DFT results

r2SCAN meta-GGA predicts that a Ga atom (bonded to 4 O; 3.43 Å from the defect) at an O vacancy (charge 0; the missing O was bonded to 3 Ga; nearest metals Ga at 1.6 Å, Ga at 2.0 Å, Ga at 2.1 Å, In at 3.3 Å and Ga at 3.4 Å) in amorphous In-Ga oxide (In:Ga = 1:2) (remark: not checked against measurements; a learned potential made the glass; includes a lasting rearrangement of the glass; with the core hole its sign may differ) has an initial-state Ga 1s binding-energy shift (relative to its element's mean in the defect-free film) of 0.09 eV and an initial-state Ga 1s binding-energy shift (relative to the same atom without the defect) of -0.07 eV. r2SCAN meta-GGA predicts that a Ga atom (bonded to 4 O; 2.53 Å from the defect) at interstitial H (charge -1; as a hydroxyl; nearest metals Ga at 2.5 Å, Ga at 2.5 Å, Ga at 2.7 Å, Ga at 3.2 Å and Ga at 3.2 Å) in amorphous Ga2O3 (remark: not checked against measurements; a learned potential made the glass; metals trap two of the electrons; without the cell's charged background, about 0.2 eV higher per unit of positive charge; with the core hole its sign may differ) has an initial-state Ga 1s binding-energy shift (relative to its element's mean in the defect-free film) of -0.05 eV and an initial-state Ga 1s binding-energy shift (relative to the same atom without the defect) of 0.05 eV. r2SCAN meta-GGA predicts that a Ga atom (bonded to 4 O; to 5 O without the defect; 2.01 Å from the defect) at an O vacancy (charge +2; the missing O was bonded to 2 Ga and 1 Zn; nearest metals Ga at 2.0 Å, Ga at 2.4 Å, Zn at 2.7 Å, Ga at 3.5 Å and Ga at 3.7 Å) in a-GaZnO (Ga:Zn = 1:1) (remark: not checked against measurements; a learned potential made the glass; without the cell's charged background, about 0.2 eV higher per unit of positive charge; with the core hole its sign may differ) has an initial-state Ga 1s binding-energy shift (relative to its element's mean in the defect-free film) of 0.74 eV and an initial-state Ga 1s binding-energy shift (relative to the same atom without the defect) of 0.53 eV. r2SCAN meta-GGA gives a Ga atom (bonded to 4 O; to 5 O without the defect; 2.86 Å from the defect) at interstitial H (charge +1; as a hydroxyl; nearest metals Ga at 2.4 Å, Ga at 2.4 Å, Ga at 2.4 Å, Ga at 2.5 Å and Ga at 2.9 Å) in amorphous Ga-Zn oxide (Ga:Zn = 5:1) (remark: not checked against measurements; a learned potential made the glass; without the cell's charged background, about 0.2 eV higher per unit of positive charge; with the core hole its sign may differ) an initial-state Ga 1s binding-energy shift (relative to its element's mean in the defect-free film) of 0.43 eV and an initial-state Ga 1s binding-energy shift (relative to the same atom without the defect) of 0.34 eV.